V2CoNiSiGe [I212121] | BLYP (remark: doubtful: it includes the strain energy of another functional's geometry) | energy of mixing from V2CoNiSi2 and V2CoNiGe2 in the P-4m2 structure -2.285 meV/atom